DFT results

Q: What does r²SCAN+rVV10 give for Cu5(NH3)4(CN)6 in No. 14?
A: The magnetic moment is 0.0 μB/atom.

Task: estimate the r2SCAN result for ZnBe2S3 in Fdd2.
Answer: magnetic moment 0.0 μB/atom

Task: estimate the r²SCAN+rVV10 result for antiperovskite OSnYb3.
Answer: magnetic moment 0.0 μB/atom

Task: estimate the r²SCAN+rVV10 result for Co4GaY4 in No. 12 (remark: the magnetic order is undecided).
Answer: magnetic moment 0.0 μB/atom

Task: estimate the rev-vdW-DF2 result for Bi2Te3-type indium(III) telluride in No. 166.
Answer: magnetic moment 0.0 μB/atom

Task: estimate the r2SCAN result for AsS3Sc4 in No. 166.
Answer: magnetic moment 0.0 μB/atom

Task: estimate the r2SCAN result for InMo6Se8 Chevrel phase.
Answer: magnetic moment 0.0 μB/atom

Task: estimate the r2SCAN result for CuLiMg6 in No. 139.
Answer: magnetic moment 0.0 μB/atom

Task: estimate the r2SCAN result for InMn2Pd5 in No. 123.
Answer: magnetic moment 0.0 μB/atom

Q: What does r2SCAN give for AcAlNi in No. 198?
A: The magnetic moment is 0.0 μB/atom.

Q: What does r²SCAN+rVV10 give for Cs3GeTe3 in C2/c?
A: The magnetic moment is 0.0 μB/atom.

Q: What does r2SCAN give for HTeY in No. 187?
A: The magnetic moment is 0.0 μB/atom.